RPBE//rev-vdW-DF2 predicts that BHF2 on the (100) surface of rhodium (remark: the same calculation in rev-vdW-DF2 missed its lab check; some starts fell apart, so it may be short-lived) has an adsorption energy ΔE_ads (exothermic negative) of 0.04 eV and an energy of formation from HF(g), BH3(g) and H2(g) of -2.68 eV. r2SCAN with a full core hole predicts that an O atom (neighbours Ga at 1.82 Å (which has 4 O), Ga at 1.83 Å (4 O), Zn at 2.01 Å (5 O)) in amorphous ternary oxide containing gallium and zinc in a mole ratio of 2 to 1 (defect-free, quenched sample 7, 1 eV broadening, energy scale calibrated to ZnO's measured peak) (remark: not checked against measurements; a learned potential made the glass) has an absolute height of the 1st of 4 peaks in the oxygen K-edge absorption spectrum of 1.07 Mb, a cross section at the 2nd of 4 maxima in the O K-edge NEXAFS of 0.82 Mb, an O K-edge XAS peak height (absolute cross section, 3rd of 4 peaks) of 0.75 Mb and an absolute height of the 4th of 4 oxygen K-edge XAS peaks of 0.40 Mb. r2SCAN meta-GGA predicts that a Cl dopant on a C site complexed with a Ti dopant on a Si site in 4H-SiC (in its lowest form at each charge) (remark: not checked against measurements) has a minimum eigenvalue of the elastic dipole tensor P(q = +3), electron chemical potential at the VBM (positive for a defect that expands the host) of 1.0 eV, an elastic dipole P_mid (intermediate eigenvalue, positive for outward expansion of the crystal), charge +3, E_F = VBM of 31.3 eV and a largest elastic dipole eigenvalue at charge +3, Fermi energy at the valence-band maximum (positive if the lattice expands) of 31.3 eV. DFT (PBEsol) gives F diffusion along the (10-12)[1-210] symmetric tilt grain boundary in hcp Ru (remark: the same calculation in r2SCAN missed its lab check) an E(substitutional F) − E(most stable F state there) of 0.00 eV, an energy of the F–vacancy pair on the Ru lattice sites above the F ground-state configuration there of 0.61 eV and an interstitial fluorine energy relative to the most stable fluorine state there of 0.43 eV. HSE06 on r2SCAN geometries predicts that an In atom (with a share of the trapped electrons; neighbours O at 2.14, 2.18, 2.20 and 2.51 Å; nearest metal Ga at 2.67 Å; 1.65 Å from the defect) at an O vacancy (charge 0; the missing O was bonded to 1 In and 2 Ga; nearest metals Ga at 1.5 Å, In at 1.6 Å, Ga at 2.6 Å, Ga at 3.3 Å and In at 3.4 Å) in amorphous ternary oxide containing indium and gallium in a mole ratio of 1 to 1 (remark: such values missed their lab check, which had only other elements; a learned potential made the glass) has a ¹¹⁵In C_Q of -297 MHz and an EFG asymmetry parameter η of 0.85. HSE06 ΔSCF on r2SCAN geometries gives a Zn atom (neighbours O at 1.90, 1.99 and 2.10 Å; H at 1.61 Å; nearest metal Zn at 2.63 Å; 1.61 Å from the defect) at an O vacancy holding one H (charge +1; as H on metal; the missing O was bonded to 1 In and 3 Zn; nearest metals Zn at 2.1 Å, Zn at 2.2 Å, Zn at 2.4 Å, In at 2.4 Å and Zn at 3.1 Å) in amorphous ternary oxide containing indium and zinc in a mole ratio of 1 to 5 (remark: not checked against measurements; a learned potential made the glass; without the cell's charged background, about 0.2 eV higher per unit of positive charge) a Zn 2p core-level binding energy shift relative to the Zn average in the defect-free film of 0.30 eV. r2SCAN+rVV10 gives the band of the Mg-O stretch of OH2 bonded to Mg (one mode per cell) at the reacting site before the step Mg-O-H* + Hf(NMe2)4 → Mg-O-Hf(NMe2)3* + HNMe2 (earlier: MgCp2 binds at O-H and loses Cp as CpH, then H2O replaces the grafted group's Cp with OH, releasing CpH) on α-cristobalite SiO2(101) surface with 4.9 single silanol groups per nm² (1.6 nm² cell) (remark: other bonds also changed, which the equation doesn't show) an average bond length for the stretching mode of 1.992 Å and a bond-projected interatomic force constant in Cartesian coordinates of 6.4 eV/Å². DD-PBE0 on r2SCAN geometries predicts that an extra W atom in porous OSG (SiCOH) with CH3:Si = 2:3 (Fermi level at mid-gap) (remark: not checked against measurements; the glass is a bond-switching model; a higher charge may be more stable; no lower charge was tried; this method may prefer other sites) has a lowest-energy charge state of 1 e. LAK with a full core hole on r2SCAN geometries predicts that an O atom (of a hydroxyl; neighbours In at 2.15 Å (which has 6 O), In at 2.19 Å (5 O), Zn at 2.42 Å (5 O); H at 0.985 Å; 0.98 Å from the defect) at interstitial H (charge +1; as a hydroxyl; nearest metals In at 2.4 Å, In at 2.6 Å, Ga at 2.6 Å, Ga at 2.6 Å and Zn at 2.7 Å) in amorphous In-Ga-Zn oxide (In:Ga:Zn = 3:2:1) (1 eV broadening, energy scale calibrated to ZnO's measured peak) (remark: not checked against measurements; a learned potential made the glass) has an absolute height of the 1st of 3 peaks in the oxygen K-edge absorption spectrum of 0.92 Mb, a cross section at the 2nd of 3 maxima in the O K-edge NEXAFS of 1.25 Mb and an O K-edge XAS peak height (absolute cross section, 3rd of 3 peaks) of 1.15 Mb. r2SCAN meta-GGA gives vacancy-mediated Ir diffusion in W2C (#162) (on W's site, paired with a vacancy of W) a net Bader charge of the Ir atom in the transition state of -0.45 e, a μ(Ir) at the transition state of 0 μ_B, a transition-state relaxation volume of -3.5 Å³, a minimum Ir-C distance at the transition state of 2.12 Å and a minimum Ir-W distance at the transition state of 2.66 Å. transition-state theory on PBEsol with r2SCAN+rVV10's prefactor gives an isolated Ag adatom on strained Au(111) (in-plane ε_xx = ε_yy = −1.5%) (remark: not checked against measurements; only a scale, as the barrier is under 3 kT) a site-to-site jump frequency per path along the easiest direction at 100 °C of 1.1e+11 s⁻¹, a site-to-site jump frequency per path along the easiest direction at 250 °C of 2.2e+11 s⁻¹ and a site-to-site jump frequency per path along the easiest direction at 400 °C of 3.4e+11 s⁻¹. optB88-vdW//rev-vdW-DF2 gives surface Rh(C2H4)2 splitting into Rh(C2H4) and C2H4, all adsorbed, on Al/Rh-terminated RhAl(110) precovered with 4.0 Al(CH3) per nm² (1.01 nm² cell) (remark: this method puts whole depositions too far uphill; an adsorbed state may be short-lived; the layer rearranges into a lower form than its reference) a ΔE_r (each adsorbed species calculated separately) of -0.99 eV.